Simulation summary

| formula | system | method | remark | sole stable charge state within the GaN band gap [e] |
|---|---|---|---|---|
| Ga on Si's site near the interface of SiO2 on the polar faces of GaN | 2.5 Å into the amorphous SiO2 from interface 1, the Ga face, (0001), of GaN against SiO2, at a site bonded to 4 O | HSE | one site in one model; shallow levels aren't counted | -1 |
| oxygen on the nitrogen site near the interface of Si₃N₄ on polar-face GaN | 1.4 Å inside GaN from interface 1, Si₃N₄/GaN on the (0001) Ga face | r²SCAN | one site in one model; shallow levels aren't counted | 1 |